Simulation summary

PdAu2InSn (space group P3m1)
functional: PET-OMat-S (machine-learned potential)
elastic stiffness coefficient c11: 85.99 GPa
elastic stiffness coefficient c12: 103.9 GPa
elastic stiffness coefficient c13: 50.87 GPa
elastic stiffness coefficient c33: 113.3 GPa
elastic stiffness coefficient c44: 14.09 GPa

monoclinic PdPtF₈ (space group C2)
functional: SCAN
remark: doubtful: it includes the strain energy of another functional's geometry
formation energy: -1.43 eV atom⁻¹

TaP (space group P-6m2), -1.5% biaxial strain in the (11-20) plane
functional: LDA (VWN)
DOS within ~0.2 eV of E_F: 0.163 states/eV per atom
average electron speed at the Fermi level: 4.226 10⁵ m/s

cubic AlLaO3 (space group Pm-3m)
functional: r²SCAN
remark: doubtful
m_h* (harmonic average over directions): 0.913 mₑ

tetragonal SnNaFBr₂ (space group P4/mmm)
functional: PBEsol
remark: doubtful: the gap is so narrow that the bands may be inverted
m_h* (harmonic average over directions): 0.041 mₑ

rhombohedral ZrTi₄N₅ (space group R3̄m)
functional: PBE
DOS within ~0.2 eV of E_F: 0.404 states/eV per atom

In3PAsSb (space group Imm2)
functional: BLYP
volume per atom: 32.7 Å^3/atom

groutite (HMnO₂), initial structure Pmc2_1
functional: PBEsol
remark: not the ground state
highest spin magnetic moment among all atomic sites: 3.675 Bohr magnetons
ΔE (vs. P21/c phase): 2.44 meV/atom

tetragonal Ga₂CuAgSe₄ (space group I4̄), ε = -2.25% along [110], all other strain components zero
functional: PBEsol
remark: doubtful: the gap is so narrow that the bands may be inverted
CBM effective mass: 0.04 mₑ

rhombohedral Ag₂ClBr (space group R3̄m), -1.5% (0001) biaxial strain
functional: PBE
lowest zone-centre optic mode frequency (negative when imaginary): 16.23 1/cm

monoclinic W₄S₄Se₃Te (space group Pm)
functional: r2SCAN+rVV10
a-axis length: 5.626 Å
length of lattice vector b: 3.267 Å
c: 13.15 Å
volumetric mass density: 8.440 g/cm3
average nearest-neighbor distance ⟨d_NN⟩: 2.462 Å
conventional-cell β: 90.69 deg

hexagonal Co₃Ti₃GeSi₂ (space group P6̄2m), +2% [11̄00] uniaxial strain
functional: SCAN
remark: doubtful
elastic strain energy: 2.715 meV/atom
uniaxial stress (tension positive): 4.130 GPa

hexagonal lithium phosphide, +3% (0001) biaxial strain
functional: r²SCAN
remark: without LO-TO splitting
maximum zone-center phonon frequency (no LO-TO splitting): 490 1/cm

orthorhombic Ge₃Si₅ (space group Amm2), -2% (100) biaxial strain
functional: PBEsol
volume per atom: 20.4 Å^3/atom

delafossite AgLuO₂, at 1.5 GPa
functional: PET-MAD-S 1.6+D3(BJ) (machine-learned potential)
volume per atom: 15.2 Å^3/atom

orthorhombic TiSi₂O₆ (space group C222)
functional: HSE06
calculated E_gap: 5.96 eV

Hg3SSeTe (space group Imm2)
functional: LDA
formation energy: -0.22 eV atom⁻¹

monoclinic SnCo₃P₄O₁₆ (space group Pm)
functional: PBE+U
a-axis length: 4.913 Å
length of lattice vector b: 5.959 Å
c: 9.838 Å
conventional-cell β: 90.30 deg

trigonal SnHfO₂ (space group P321)
functional: PBE
DOS within ~0.4 eV of E_F: 0.410 states/eV per atom

monoclinic hafnium dioxide
functional: PBEsol
avg. NN distance at the Hf site (7 neighbors): 2.139 Å

hexagonal MoSeTe (space group P6̄m2)
functional: PBE+D3(BJ)
lowest zone-centre optic mode frequency (negative when imaginary): 31.62 1/cm

monoclinic In₅P₃As₂ (space group Cm), +2.4% [010] uniaxial strain
functional: r²SCAN
volume per atom: 27.1 Å^3/atom

diamond (carbon)
functional: optB86b-vdW
calculated E_gap: 4.16 eV
measured: band gap = 5.4 eV (diamond, 298 K)

orthorhombic NiPr₂B₁₀ (space group Pbam)
functional: PBE
formation energy: -0.52 eV atom⁻¹